First-principles data

r2SCAN+rVV10 predicts that I1 In1 Li1 (I4/mmm) has a minimum principal-axis plasma energy ħω_p,min of 0.00 eV, a solar absorptance α_s (flat surface) of 37 %, a −ε_1/ε_2 at 633 nm of 0.08, a reflectance at 633 nm of 62 %, a polarised reflectance contrast ΔR at 633 nm of 23 points and a visible light transmission (VLT) at 10 nm film thickness of 56 %.
r2SCAN+rVV10 gives Ba1 Nb3 O6 (P6̄2m) a minimum principal-axis plasma energy ħω_p,min of 0.08 eV, a solar absorptance α_s (flat surface) of 78 %, a −ε_1/ε_2 at 633 nm of 0.00, a reflectance at 633 nm of 20 % and a visible light transmission (VLT) at 10 nm film thickness of 84 %.
r2SCAN predicts that RaBaPt (R3m) (wavelength: 633, thickness: 10) has a minimum principal-axis plasma energy ħω_p,min of 2.47 eV, an intermediate-to-maximum principal plasma frequency ratio of 1, a reflectance at 633 nm of 41 %, a −ε_1/ε_2 at 633 nm of 0.22, a CIE 1976 lightness (L*) of 66 and an a* of -4.
r2SCAN+D4 gives As1 Hf1 Te1 (Immm) (wavelength: 633, thickness: 10) a minimum principal-axis plasma energy ħω_p,min of 1.26 eV, a reflectance at 633 nm of 42 %, a −ε_1/ε_2 at 633 nm of 0.00, a CIE 1976 lightness (L*) of 71, an a* of -1 and a color coordinate b* of 4.
r2SCAN predicts that Br1 Cs1 F1 (P4/mmm) has a minimum principal-axis plasma energy ħω_p,min of 0.12 eV, a solar absorptance α_s (flat surface) of 65 %, a −ε_1/ε_2 at 633 nm of 2.09, a reflectance at 633 nm of 36 % and a visible light transmission (VLT) at 10 nm film thickness of 98 %.
PBEsol gives KMo3S3 (P63/m) (wavelength: 633, thickness: 10) a minimum principal-axis plasma energy ħω_p,min of 0.04 eV, a width of the transparency window above the lowest plasmon of 0.98 eV, a reflectance at 633 nm of 37 %, a −ε_1/ε_2 at 633 nm of 0.00, a CIE 1976 lightness (L*) of 71 and an a* of -3.
r2SCAN+rVV10 gives YCI (C2/m) a minimum principal-axis plasma energy ħω_p,min of 0.58 eV, a solar absorptance α_s (flat surface) of 61 %, a −ε_1/ε_2 at 633 nm of 0.00, a reflectance at 633 nm of 33 %, a visible light transmission (VLT) at 10 nm film thickness of 87 % and a polarised reflectance contrast ΔR at 633 nm of 62 points.
r2SCAN gives Cu1 H3 Li4 (R3̄m) a minimum principal-axis plasma energy ħω_p,min of 0.97 eV, a solar absorptance α_s (flat surface) of 54 % and an intermediate-to-maximum principal plasma frequency ratio of 1.
r2SCAN predicts that Al1 Cu1 Li1 (Pnma) (wavelength: 633, thickness: 10) has a minimum principal-axis plasma energy ħω_p,min of 6.46 eV, a reflectance at 633 nm of 61 %, a −ε_1/ε_2 at 633 nm of 0.69, a CIE 1976 lightness (L*) of 78, an a* of 6 and a color coordinate b* of -4.
r2SCAN+rVV10 gives Ca3 F4 Sn1 (P4/mmm) a minimum principal-axis plasma energy ħω_p,min of 0.06 eV, a solar absorptance α_s (flat surface) of 46 %, a −ε_1/ε_2 at 633 nm of 1.05 and a reflectance at 633 nm of 64 %.
PBE gives In1 Li1 Mg2 (Pmmn) (wavelength: 250, thickness: 10) a minimum principal-axis plasma energy ħω_p,min of 3.71 eV, a reflectance at 250 nm of 84 %, a −ε_1/ε_2 at 250 nm of 4.17, a CIE 1976 lightness (L*) of 93, an a* of 0.00 and a color coordinate b* of 0.00.
r2SCAN predicts that Ba1 N6 (P6₃/m) has a minimum principal-axis plasma energy ħω_p,min of 0.79 eV, a solar absorptance α_s (flat surface) of 66 %, a −ε_1/ε_2 at 800 nm of 0.00, a reflectance at 800 nm of 28 %, a visible light transmission (VLT) at 10 nm film thickness of 98 % and a polarised reflectance contrast ΔR at 800 nm of 18 points.
r2SCAN gives B1 Ba1 Os1 (P4/nmm) (wavelength: 1000, thickness: 10) a minimum principal-axis plasma energy ħω_p,min of 1.51 eV, an intermediate-to-maximum principal plasma frequency ratio of 1, a reflectance at 1000 nm of 39 %, a −ε_1/ε_2 at 1000 nm of 0.15, a CIE 1976 lightness (L*) of 60 and an a* of -4.
r2SCAN+rVV10 predicts that Br1 Te4 Tl3 (P4/mmm) has a minimum principal-axis plasma energy ħω_p,min of 0.11 eV, a solar absorptance α_s (flat surface) of 36 %, a −ε_1/ε_2 at 633 nm of 1.75, a reflectance at 633 nm of 70 % and a polarised reflectance contrast ΔR at 633 nm of 60 points.
r2SCAN+rVV10 predicts that Zn2F5 (Cmmm) has a minimum principal-axis plasma energy ħω_p,min of 0.54 eV, a solar absorptance α_s (flat surface) of 53 %, a −ε_1/ε_2 at 633 nm of 2.16 and a reflectance at 633 nm of 50 %.
r2SCAN gives Hf1 Na1 Se2 (P3̄m1) (wavelength: 633, thickness: 10) a minimum principal-axis plasma energy ħω_p,min of 2.02 eV, a width of the transparency window above the lowest plasmon of 0.46 eV, a reflectance at 633 nm of 10 %, a −ε_1/ε_2 at 633 nm of 0.00, a CIE 1976 lightness (L*) of 51 and an a* of -12.
PBE predicts that Ac1 Br1 Si1 (P3̄m1) (wavelength: 633, thickness: 10) has a minimum principal-axis plasma energy ħω_p,min of 0.14 eV, a reflectance at 633 nm of 42 %, a −ε_1/ε_2 at 633 nm of 0.00, a CIE 1976 lightness (L*) of 68, an a* of 0.00 and a color coordinate b* of 11.
PBEsol gives SrIn (Pm-3m) (wavelength: 532, thickness: 10) a minimum principal-axis plasma energy ħω_p,min of 5.41 eV, a reflectance at 532 nm of 68 %, a −ε_1/ε_2 at 532 nm of 0.88, a CIE 1976 lightness (L*) of 85, an a* of -3 and a color coordinate b* of 0.00.
r2SCAN predicts that Au1 Cs1 Rb1 (C2/m) has a minimum principal-axis plasma energy ħω_p,min of 1.48 eV, a solar absorptance α_s (flat surface) of 69 %, a visible light transmission (VLT) at 200 nm film thickness of 5 % and an intermediate-to-maximum principal plasma frequency ratio of 0.91.
r2SCAN predicts that CaPdP (P-6m2) (wavelength: 633, thickness: 10) has a minimum principal-axis plasma energy ħω_p,min of 2.56 eV, a width of the transparency window above the lowest plasmon of 0.00 eV, a reflectance at 633 nm of 43 %, a −ε_1/ε_2 at 633 nm of 0.00, a CIE 1976 lightness (L*) of 72 and an a* of 0.00.
PBE predicts that Cs1 Po4 Tl1 (P4/mmm) (wavelength: 633, thickness: 10) has a minimum principal-axis plasma energy ħω_p,min of 0.51 eV, a reflectance at 633 nm of 70 %, a −ε_1/ε_2 at 633 nm of 2.54, a CIE 1976 lightness (L*) of 85, an a* of -5 and a color coordinate b* of 20.
r2SCAN gives Ge2 Li3 Mg1 Pd2 (I4̄2d) a minimum principal-axis plasma energy ħω_p,min of 6.46 eV, a solar absorptance α_s (flat surface) of 26 %, a −ε_1/ε_2 at 633 nm of 4.19, a reflectance at 633 nm of 86 %, a visible light transmission (VLT) at 10 nm film thickness of 79 % and a polarised reflectance contrast ΔR at 633 nm of 1 points.
PBEsol predicts that LiMg2In2 (Cmcm) (wavelength: 300, thickness: 10) has a minimum principal-axis plasma energy ħω_p,min of 5.80 eV, an intermediate-to-maximum principal plasma frequency ratio of 0.97, a reflectance at 300 nm of 85 %, a −ε_1/ε_2 at 300 nm of 3.71, a CIE 1976 lightness (L*) of 92 and an a* of 1.
r2SCAN gives CsPt2P2 (I4/mmm) a minimum principal-axis plasma energy ħω_p,min of 0.93 eV, a solar absorptance α_s (flat surface) of 52 %, a −ε_1/ε_2 at 633 nm of 0.00, a reflectance at 633 nm of 22 % and a light transmittance τ_v for a 10-nm-thick layer of 67 %.